Simulation summary

When Ba5RhBi2 [Pbam] is calculated with r2SCAN+rVV10, the orbital-resolved DOS at EF for Ba 5d (eV⁻¹ per Ba atom) is 0.23, the orbital-resolved DOS at EF for Rh 4d (eV⁻¹ per Rh atom) is 0.093, the orbital-resolved DOS at EF for Bi 6s (eV⁻¹ per Bi atom) is 0.001 and the orbital-resolved DOS at EF for Bi 6p (eV⁻¹ per Bi atom) is 0.026.